With PBEsol+DMFT, we obtain for NiAs-type TiAs in P63/mmc (at 6 GPa) a largest paramagnetic-state d-shell local moment at long times of 0.189 μB, a maximum short-time (τ = 0) d-shell moment of 1.606 μB and a quasiparticle mass enhancement of 1.220.

Calculations on TaNb$_{2}$AlB$_{8}$ in P6/mmm with PBEsol+DMFT yield a largest paramagnetic-state d-shell local moment at long times of 0.117 μB, a maximum short-time (τ = 0) d-shell moment of 1.677 μB and a quasiparticle mass enhancement of 1.046.

Calculations on ZrV$_{2}$S$_{2}$Se$_{4}$ in C2/m with PBEsol+DMFT yield a largest paramagnetic-state d-shell local moment at long times of 0.756 μB, a maximum short-time (τ = 0) d-shell moment of 1.923 μB and a quasiparticle mass enhancement of 1.649.

Calculations on TiTaCr$_{4}$ in F-43m with PBEsol+DMFT yield a largest paramagnetic-state d-shell local moment at long times of 0.136 μB, a maximum short-time (τ = 0) d-shell moment of 1.976 μB and a quasiparticle mass enhancement of 1.218.

Calculations on Mo$_{3}$C$_{2}$ in R-3c with PBEsol+DMFT yield a largest paramagnetic-state d-shell local moment at long times of 0.114 μB, a maximum short-time (τ = 0) d-shell moment of 1.738 μB and a quasiparticle mass enhancement of 1.106.

Calculations on TiHg in Pmma (constrained to the TiAu lattice) with PBEsol+DMFT yield a largest paramagnetic-state d-shell local moment at long times of 0.562 μB, a maximum short-time (τ = 0) d-shell moment of 1.802 μB and a quasiparticle mass enhancement of 1.605.

With PBEsol+DMFT, we obtain for La2Rh4CoNiB2 in I4/mmm a largest paramagnetic-state d-shell local moment at long times of 0.791 μB, a maximum short-time (τ = 0) d-shell moment of 1.524 μB and a quasiparticle mass enhancement of 2.284.

Calculations on VTe$_{2}$ (vanadium(IV) telluride) in P-3m1 with PBEsol+DMFT yield a largest paramagnetic-state d-shell local moment at long times of 1.224 μB, a maximum short-time (τ = 0) d-shell moment of 2.203 μB and a quasiparticle mass enhancement of 2.214.

Calculations on Sr2Li2CoO2S2 in I4/mmm with PBEsol+DMFT yield a largest paramagnetic-state d-shell local moment at long times of 2.804 μB and a maximum short-time (τ = 0) d-shell moment of 2.850 μB.

With PBEsol+DMFT, we obtain for Co$_{2}$FeSi in Fm-3m (uniaxial strain ε = -2.4% along [001]) a largest paramagnetic-state d-shell local moment at long times of 2.489 μB and a maximum short-time (τ = 0) d-shell moment of 2.702 μB.

With PBEsol+DMFT, we obtain for triclinic Ba2 La1 O6 Ru1 in P-1, no. 2 (biaxially strained by +1% in the (100) plane, cell otherwise fixed) (remark: not the ground state) a largest paramagnetic-state d-shell local moment at long times of 2.397 μB and a maximum short-time (τ = 0) d-shell moment of 2.709 μB.

With PBEsol+DMFT, we obtain for V$_{2}$Te in P4/nmm (constrained to the Ta$_{2}$Te lattice) a largest paramagnetic-state d-shell local moment at long times of 0.542 μB, a maximum short-time (τ = 0) d-shell moment of 1.997 μB and a quasiparticle mass enhancement of 1.444.

Calculations on MoSi3C4 in P3m1 with PBEsol+DMFT yield a largest paramagnetic-state d-shell local moment at long times of 0.150 μB, a maximum short-time (τ = 0) d-shell moment of 1.743 μB and a quasiparticle mass enhancement of 1.128.

Calculations on VNiC in P-62m (constrained to the TiNiC lattice) with PBEsol+DMFT yield a largest paramagnetic-state d-shell local moment at long times of 0.342 μB, a maximum short-time (τ = 0) d-shell moment of 1.852 μB and a quasiparticle mass enhancement of 1.385.

With PBEsol+DMFT, we obtain for ZrMo$_{3}$CN$_{3}$ in P3m1 (constrained to the TiMo$_{3}$CN$_{3}$ lattice) a largest paramagnetic-state d-shell local moment at long times of 0.094 μB, a maximum short-time (τ = 0) d-shell moment of 1.699 μB and a quasiparticle mass enhancement of 1.080.

Calculations on zinc-blende copper monoxide (uniaxial strain ∥ [110]: +2.4%, transverse dimensions constant) with PBEsol+DMFT yield a largest paramagnetic-state d-shell local moment at long times of 0.938 μB and a maximum short-time (τ = 0) d-shell moment of 0.973 μB.

Calculations on TiGeTe in P4/nmm (constrained to the HfGeTe lattice) with PBEsol+DMFT yield a largest paramagnetic-state d-shell local moment at long times of 0.087 μB, a maximum short-time (τ = 0) d-shell moment of 1.621 μB and a quasiparticle mass enhancement of 1.142.

Calculations on Fe$_{5}$Sn in Cmmm with PBEsol+DMFT yield a largest paramagnetic-state d-shell local moment at long times of 2.333 μB and a maximum short-time (τ = 0) d-shell moment of 2.622 μB.

With PBEsol+DMFT, we obtain for Hf3RuGa2 in P4/mmm a largest paramagnetic-state d-shell local moment at long times of 0.147 μB, a maximum short-time (τ = 0) d-shell moment of 1.514 μB and a quasiparticle mass enhancement of 1.064.

With PBEsol+DMFT, we obtain for Zr$_{3}$TiCo$_{4}$Si$_{4}$ in I4mm a largest paramagnetic-state d-shell local moment at long times of 0.208 μB, a maximum short-time (τ = 0) d-shell moment of 1.616 μB and a quasiparticle mass enhancement of 1.199.

Calculations on Mo2Si3C5 in R3m with PBEsol+DMFT yield a largest paramagnetic-state d-shell local moment at long times of 0.160 μB, a maximum short-time (τ = 0) d-shell moment of 1.750 μB and a quasiparticle mass enhancement of 1.120.

Calculations on Ba2CrSbO6 in Fm-3m (+0.75% biaxial strain in the (111) plane) with PBEsol+DMFT yield a largest paramagnetic-state d-shell local moment at long times of 2.950 μB and a maximum short-time (τ = 0) d-shell moment of 3.080 μB.

Calculations on BiRhBr$_{6}$ in C2 with PBEsol+DMFT yield a largest paramagnetic-state d-shell local moment at long times of 0.017 μB and a maximum short-time (τ = 0) d-shell moment of 1.122 μB.

Calculations on TaNb$_{2}$N$_{3}$ in P6$_{3}$mc with PBEsol+DMFT yield a largest paramagnetic-state d-shell local moment at long times of 0.062 μB, a maximum short-time (τ = 0) d-shell moment of 1.634 μB and a quasiparticle mass enhancement of 1.062.